DFT results

second intermediate in the aqueous cleavage of the In-O bond of In(OH)2(H2O)-OZn(OH)(H2O)2 (a cluster model of an oxide of In, Ga, Zn or Sn, such as IGZO or ITO) by oxalic acid, 3 further explicit waters, etchant at 1 mol/L, a path on which the metal first binds the new group; at this point: with the bond whole and a new group other than water on the metal by ωB97M-V/SMD//B3LYP-D4 -> In-O Wiberg bond order (bond to the leaving group) 0.42